Computed values

PET-OMAD-S (machine-learned potential) predicts that TiCuGa₂ in #123 has a polycrystalline shear modulus in the Voigt-Reuss-Hill approximation of 56.19 GPa, an isotropic Young's modulus in the Voigt–Reuss–Hill (VRH) scheme of 144.7 GPa, a C11 of 174.5 GPa, a C12 of 83.09 GPa, a C13 of 79.24 GPa and a C33 of 188.3 GPa.